r2SCAN+rVV10//rev-vdW-DF2 gives the bond-breaking step that turns adsorbed SiCl3CH2CHCH2 into adsorbed SiCl2CH2CHCH2 plus chlorine adatom on Co/Si-terminated CoSi2(110) (remark: the same calculation in rev-vdW-DF2 missed its lab check) an intrinsic activation energy of the surface step, from the adsorbed reactant of 0.63 eV and an E_a,app (from the gas-phase reactant) of -0.99 eV.

RPBE//rev-vdW-DF2 predicts that the reaction Hf(CpH)(NH2)CpCl* → Hf(CpH)(NH2)(Cp)* + Cl* on Hf/N-terminated HfN(100) has an intrinsic activation energy of the surface step, from the adsorbed reactant of 0.26 eV.

RPBE//rev-vdW-DF2 gives H2O* → OH* + H* on Rh(111) at a MeCp precoverage of 1.9 nm⁻² (slab area 1.57 × 10⁻¹⁴ cm² per cell) an intrinsic activation energy of the surface step, from the adsorbed reactant of 1.03 eV, a reverse barrier height, E_b,rev, from products at infinite separation on the surface of 0.68 eV and an E_a,app (from the gas-phase reactant) of 0.92 eV.

rev-vdW-DF2 gives the reaction AlH3(N(CH3)3)* → AlH2(N(CH3)3)* + H* on Al/Co-terminated CoAl(110) precovered with 6.6 CO per nm² (slab area 0.91 × 10⁻¹⁴ cm² per cell) (remark: this method missed its lab check on clean surfaces' barriers; the saddle has no imaginary mode on a rigid slab) an intrinsic activation energy of the surface step, from the adsorbed reactant of 0.96 eV, an E_a,app (from the gas-phase reactant) of -2.01 eV and a coverage-induced shift of the transition-state energy from its clean-surface value, both relative to the gas phase of 1.39 eV.

optB88-vdW//rev-vdW-DF2 predicts that ligand dissociation Al(acac)(CH3)2* → Al(acac)(CH3)* + CH3* on the Mo(111) surface (acac: acetylacetonate) (remark: the same calculation in rev-vdW-DF2 missed its lab check) has an intrinsic activation energy of the surface step, from the adsorbed reactant of 0.63 eV.

r2SCAN+rVV10//rev-vdW-DF2 gives CO2* decomposition into CO* and O* on iridium (111) precovered with 3.9 CO nm⁻² (slab area 1.03 × 10⁻¹⁴ cm² per cell) (remark: the same calculation in rev-vdW-DF2 missed its lab check on clean surfaces' barriers) an intrinsic activation energy of the surface step, from the adsorbed reactant of 0.67 eV, a reverse barrier height, E_b,rev, from products at infinite separation on the surface of 1.41 eV, an E_a,app (from the gas-phase reactant) of 0.39 eV and a coverage-induced shift of the transition-state energy from its clean-surface value, both relative to the gas phase of 0.23 eV.

optB88-vdW//rev-vdW-DF2 predicts that the reaction SiH3CH3* → SiH2CH3* + H* on Si-terminated IrSi(011) (axes b < a < c) precovered with 4.4 PF3 per nm² (slab area 1.57 × 10⁻¹⁴ cm² per cell) (remark: the same calculation in rev-vdW-DF2 missed its lab check on clean surfaces' barriers) has an intrinsic activation energy of the surface step, from the adsorbed reactant of 0.29 eV and a reverse barrier height, E_b,rev, from products at infinite separation on the surface of 0.69 eV.

rev-vdW-DF2 predicts that the SiCl2(CH3)2* fragmentation step giving SiCl2CH3* + CH3* on an Ni(111) slab (remark: this method missed its lab check; only an estimate, as no saddle converged; further bonds break past the saddle) has an intrinsic activation energy of the surface step, from the adsorbed reactant of 0.43 eV and an E_a,app (from the gas-phase reactant) of -0.11 eV.